Compound; Case; Functional; Result
gold (001); 8.3 Å thick; r2SCAN; density of states within about 0.2 eV of the Fermi energy 0.291 states/eV per atom
Ni; (0001) film, about 12 Å thick, with Cu for the outermost Ni; PBEsol; "density of states within about 0.2 eV of the Fermi energy 1.419 states/eV per atom; spin polarisation of the electronic states near the Fermi level -71.98 %; highest spin moment of any atom 0.623 μ_B"